formula & symmetry & case & method & minimum O-Ir distance [Å] & off-center displacement of O [Å] \\
\hline
Ir & Fm-3m & F-O pair (F off-centre on a vacant Ir site and O off-centre on a vacant Ir site), 108-site supercell, 2.28 Å apart, on lattice sites 2.72 Å apart, sharing no host neighbours, F beside 2 Ir, O beside 3 Ir & r2SCAN & 1.99 & 1.18 \\